With HSE12s+SOC, we obtain for Nb2CoRh (C2/m) (remark: doubtful: the cells may be in different spin or electronic states, so their differences needn't come from the stated change) a DOS within ~0.4 eV of EF of 0.745 states/eV per atom.
Calculations on FePt5 (P4/mmm) with PBEsol yield a DOS within ~0.2 eV of EF of 1.343 states/eV per atom, a spin polarisation near the Fermi level of 6.33 % and a max. atomic spin moment ms of 2.932 μB.
Calculations on P substituting for Se (site 1 of 3) in Rb2Sb2SSe3 (P1) (1 in 12) with LDA (remark: doubtful: it includes the strain energy of another functional's geometry) yield a substitution energy of 1.97 eV.
Calculations on TaNb2Mo13 (P4/mmm) with r²SCAN+D3(BJ)-ATM (remark: doubtful) yield a DOS within ~0.4 eV of EF of 0.447 states/eV per atom.
Calculations on Ni substituting for Cu (4-fold site) in Ca2MgCu3As4 (P-4m2) (1 in 12) with r²SCAN yield a lattice parameter along the a axis of 4.220 Å, a c-axis lattice parameter of 10.40 Å, a mean dopant-site bond length (CN = 4) of 2.576 Å and a ΔV_atom/V_atom of -0.786 %.
Calculations on a (110)-oriented film of YSc2Ni3 (about 9 Å thick, with Ti for the outermost Sc) with PBEsol yield a DOS within ~0.2 eV of EF of 0.889 states/eV per atom.
Calculations on HfW2TiO8 (Cmm2) with BLYP (remark: doubtful: it includes the strain energy of another functional's geometry) yield a formation energy per atom of -2.67 eV atom⁻¹.
Calculations on the AlVO4 (1 1 0) surface (Cmcm) (9.1 Å film) with LAK yield an electron affinity χ of 6.35 eV.
With PBEsol, we obtain for the SrMgLaIn (1 1 0) surface (P4mm) (8.4 Å film) a DOS within ~0.2 eV of EF of 0.902 states/eV per atom.
With HSE06, we obtain for NbIr7 (Fm-3m) a DOS within ~0.4 eV of EF of 0.563 states/eV per atom.
Calculations on Nb5WMn4 (P4/mmm) with SevenNet-0 (machine-learned potential) yield an elastic stiffness coefficient c44 of 14.50 GPa, a Hill-averaged Poisson ratio of 0.439, a longitudinal wave velocity of the polycrystalline aggregate of 5.223 km/s, a polycrystalline shear wave velocity of 1.720 km/s and a θD from elastic constants of 237.2 K.
Calculations on PbZrO3 (Amm2) with HSE06+BSE yield a BSE refractive index at 589 nm of 2.588. In experiments on PbZrO3 (Pbam), the refractive index is 2.18 (at 589 nm, middle principal value).
With SG4, we obtain for Ca3Al2O6 (I4/mmm) a calculated width of the largest electronic gap close to EF of 2.468 eV and a calculated electronic gap between occupied and empty levels of 2.468 eV.
Calculations on a (001) film of Ni4Au2Sn7 (about 8 Å thick (on the ordered crystal's own axes)) with HSE06 yield a calculated VBM–CBM gap of 0.00 eV.
With LDA, we obtain for AgAu3Sn4Sb4 (P-43m) a calculated VBM–CBM gap of 0.00 eV.
With MACE-MPA-0 (machine-learned potential), we obtain for Mn2IrCo2PdGa2 (P-4m2) an average volume per atom of 13.3 A^3/atom.
Calculations on a (110)-oriented film of HfPdCu (about 7 Å thick, with Co for the outermost Cu) with LDA yield an E_vac − EF of 4.56 eV.
Calculations on a neutral In vacancy (site 1 of 5) in In5GaP4Sb2 (Cm) (36-atom cell, from the pure elements) with PET-OMAD-S (machine-learned potential) yield a ΔEf of 1.55 eV.
With PBEsol, we obtain for Ga5N2P2Sb (R3m) (remark: without LO-TO splitting) a highest optical phonon frequency at Γ of 612 cm-1.
Calculations on Sc4ZrPd5 (P4/mmm) with PBEsol yield an average volume per atom of 17.5 A^3/atom.
With MACE-MPA-0 (machine-learned potential), we obtain for ScZrBi (P4/nmm) a formation energy per atom of -0.49 eV atom⁻¹.
With HSE06, we obtain for a neutral Pd antisite on the Ag site in PdAg3 (P63/mmc) (24-atom cell, Pd-rich) (remark: doubtful: it includes the strain energy of another functional's geometry) a ΔEf of -0.18 eV.
Calculations on RbKZrCl6 (I-4) with WC (remark: doubtful) yield an electron effective mass m* of 2.29 m_e.
Calculations on the neutral As vacancy (next to 4 Ga) in In3Ga2As2Sb3 (Imm2) (30-atom cell, from the pure elements) with r²SCAN yield a ΔEf of 2.77 eV.